Calculated properties

According to transition-state theory on rev-vdW-DF2//r2SCAN+rVV10, tetrakis(tert-butoxo)hafnium adsorbed on a full inhibitor layer of bis(dimethylamino)dimethylsilane (bound by SiMe2(NMe2)2 + H* → SiC4H12N* + C2H7N; 2.1 per nm²), less one molecule per cell, on amorphous SiO2 with 4.1 OH per nm² (1.45 nm² cell, gas at 10 Pa) (remark: not checked against measurements; crowded by its periodic images; one patch of a glass that a learned potential made; the reference layer relaxed to a lower form; the slab has a lower form; with estimated vibrations) has a log10 of the equilibrium fractional coverage by the intact molecule at 250 °C, ignoring reactions of -9.2.